Simulation summary

Task: estimate the HSE06 hybrid DFT result for a neutral palladium vacancy (V(Pd)) in a sheet of Pt₃PdSe₈ (48-atom host supercell).
Answer: calculated widest gap near the Fermi level 0.770 eV and calculated gap between filled and empty levels 0.770 eV

Task: estimate the HSE06 hybrid DFT result for indium incorporated on the germanium sublattice (In(Ge)) (site 6 of 8) in Ge₄Si₃ [#8] (substituted fraction x = 1/24).
Answer: calculated widest gap near the Fermi level 0.746 eV and calculated gap between filled and empty levels 0.000 eV

Q: What does B3PW91 give for lanthanum orthotantalate [#36]?
A: The calculated widest gap near the Fermi level is 5.217 eV and the calculated gap between filled and empty levels is 5.217 eV.

Q: What does rev-vdW-DF2 give for a neutral cadmium vacancy (V(Cd)) in Mg₂CdSn₃O₆ [#8] (48-atom host supercell)?
A: The calculated widest gap near the Fermi level is 1.229 eV and the calculated gap between filled and empty levels is 0.121 eV.

Q: What does HSE06 hybrid DFT give for selenium incorporated on the iodine sublattice (Se(I)) (1-fold site) in RbC₂N₂I₃ [#59] (substituted fraction x = 1/12)?
A: The calculated widest gap near the Fermi level is 2.629 eV, the calculated gap between filled and empty levels is 1.307 eV, the net spin moment of the cell is 1 μB and the largest spin moment on one atom is 0.379 μB.

Task: estimate the DFT-LDA result for a neutral magnesium vacancy (V(Mg)) (site 2 of 2) in MgCd₂S₃ [#8] (36-atom host supercell).
Answer: calculated widest gap near the Fermi level 1.429 eV and calculated gap between filled and empty levels 0.000 eV

Q: What does DFT-LDA give for neutral antisite aluminum on the indium sublattice (Al(In)) in Sc₃In₂AlN₆ [#164] (36-atom host supercell)?
A: The calculated widest gap near the Fermi level is 1.336 eV and the calculated gap between filled and empty levels is 1.336 eV.

Task: estimate the HSE06 hybrid DFT result for neutral antisite sulfur on the selenium sublattice (S(Se)) in SrGa₂S₂Se₂ [#66] (42-atom host supercell).
Answer: calculated widest gap near the Fermi level 3.291 eV and calculated gap between filled and empty levels 3.291 eV

Task: estimate the HSE06 hybrid DFT result for Se substituting for O in Sr4NiO6 [R-3c] (4.17% Se).
Answer: calculated widest gap near the Fermi level 2.083 eV and calculated gap between filled and empty levels 2.083 eV

Q: What does evGW@r²SCAN give for beryllium incorporated on the magnesium sublattice (Be(Mg)) in Mg₂HgZnSe₄ [#121] (substituted fraction x = 1/8)?
A: The calculated widest gap near the Fermi level is 2.429 eV and the calculated gap between filled and empty levels is 2.429 eV.

Q: What does AM05 give for bismuth incorporated on the tellurium sublattice (Bi(Te)) (next to 2 Cd and 2 Mg) in ordered Mg₀.₂₅Cd₀.₇₅Te [#38] (substituted fraction x = 1/16)?
A: The calculated widest gap near the Fermi level is 0.676 eV and the calculated gap between filled and empty levels is 0.000 eV.

Task: estimate the WC result for tin incorporated on the lead sublattice (Sn(Pb)) (6-fold site) in lead monosulfide [#11] (substituted fraction x = 1/16).
Answer: calculated widest gap near the Fermi level 0.738 eV and calculated gap between filled and empty levels 0.738 eV
Measurements on undoped PbS (NaCl type, Fm-3m) find a band gap of 0.42 eV (300 K, direct).

Task: estimate the HSE06+SOC result for Cs₂RbScAt₆ [#225].
Answer: calculated widest gap near the Fermi level 2.692 eV and calculated gap between filled and empty levels 2.692 eV

Task: estimate the HSE03 result for cubic yttrium sesquioxide.
Answer: calculated widest gap near the Fermi level 5.410 eV and calculated gap between filled and empty levels 5.410 eV
As measured, it has a band gap of 5.6 eV (cubic).

Q: What does HSE06 hybrid DFT give for bismuth incorporated on the manganese sublattice (Bi(Mn)) in Cs₂MnSnTe₄ [#2] (substituted fraction x = 1/4) (remark: doubtful: the moment doesn't fit the electron count, so bands are partly filled on this k-mesh)?
A: The calculated widest gap near the Fermi level is 1.237 eV, the calculated gap between filled and empty levels is 0.000 eV, the net spin moment of the cell is 15 μB and the largest spin moment on one atom is 4.618 μB.

Q: What does HSE06 hybrid DFT give for ordered Mg₀.₁₂₅Cd₀.₈₇₅S [#156]?
A: The calculated widest gap near the Fermi level is 2.457 eV and the calculated gap between filled and empty levels is 2.457 eV.